{"formula": "monoclinic TaNb7C2N2", "sg": "Pm", "xc": "MS2", "remark": "doubtful: it includes the strain energy of another functional's geometry", "E_mix (ref. Nb4CN and Ta4CN, both P21/m) [meV atom⁻¹]": -0.066}